First-principles data

| Compound | System | Functional | Remark | ¹⁷O quadrupole coupling constant (C_Q) [MHz] | EFG asymmetry parameter η |
|---|---|---|---|---|---|
| amorphous InGaZnO4 of low density (5.24 g/cm³) | O atom (bonded to 2 In, 1 Ga and 1 Zn at 1.84 to 2.40 Å), defect-free, quenched sample 2 | r2SCAN | such values missed their lab check; a learned potential made the glass | -3.23 | 0.87 |